When Hf on Zr's site next to Mg on Zr's site in monoclinic ZrO2 [P21/c] (charge 0) is calculated with r2SCAN (remark: such values missed their lab check), the defect-induced change in the 1s binding energy of one oxygen atom 3.0 Å from the center of the defect (initial-state model, relative to the perfect crystal) is -0.10 eV, the defect-induced change in the 1s binding energy of one oxygen atom 3.1 Å from the center of the defect (initial-state model, relative to the perfect crystal) is -0.05 eV, the initial-state O 1s core-level binding energy shift relative to pristine bulk for an atom 3.7 Å from the defect center (3rd highest value among 3 inequivalent site types at that distance) is -0.09 eV, the initial-state ΔE_B(O 1s) w.r.t. perfect crystal (one atom at r = 3.7 Å from defect center, 2nd highest value of 3 site types at this r) is 1.87 eV and the oxygen 1s initial-state core-level shift (CLS) in binding energy with respect to the pristine crystal, for the one atom with the highest value among 3 inequivalent types 3.7 Å from the center of the defect is 2.24 eV.